DFT results

| Formula | Space group | Functional | Remark | ΔE$_{f}$ [eV per atom] |
|---|---|---|---|---|
| orthorhombic Nb$_{2}$Pd | Fmmm, No. 69 | rev-vdW-DF2 | - | -0.23 |
| orthorhombic Ti$_{5}$C$_{6}$ | Cmmm, No. 65 | DFT (r2SCAN) | - | -0.33 |
| rhombohedral SnGe$_{3}$Si$_{10}$ | R3m, No. 160 | DFT-PBEsol | - | 0.05 |
| C10H8N2Te2 | P21/c | DFT (LDA) | doubtful: it includes the strain energy of another functional's geometry | 0.07 |
| cubic CoIr$_{3}$Ga$_{4}$ | Im$\bar{3}$m, No. 229 | PET-OMat-S (machine-learned potential) | - | -0.34 |
| orthorhombic MgNb$_{2}$O$_{5}$ | Cmcm, No. 63 | DFT (r2SCAN) | - | -2.80 |
| PdAuAg2In6 | P2 | DFT-PBEsol | - | -0.10 |
| tetragonal TaCo$_{2}$Al$_{5}$ | I4/mmm, No. 139 | DFT-PBEsol | - | -0.46 |